Ga3 Sr2 (Cmcm)
functional: PBEsol
formation energy: -0.48 eV/atom

C2 Ta1 W1, (11-20)-cut slab, film thickness ~7 Å
functional: PBEsol
work function: 4.42 eV